Calculated properties

| Formula | System | Functional | Remark | Isotropic hyperfine constant a(²⁹Si) [MHz] | Anisotropic ²⁹Si hyperfine constant b (A∥ = a + 2b) [MHz] |
|---|---|---|---|---|---|
| 4H-CSi | hydrogen–gallium defect pair (H_i–Ga_Si), 4H polytype, charge -1, spin 1/2, on the quasi-cubic site of Si, about Cs symmetry, nucleus: Si with 4 C at 1.87 to 1.91 Å and 1 H at 1.95 Å, 1.95 Å from the atom with the most spin, mean of 2 alike | DD-PBE0 on HSE06 geometries | this charge is never the stable one; the isotropic part lacks core polarization | -32.0 | 0.44 |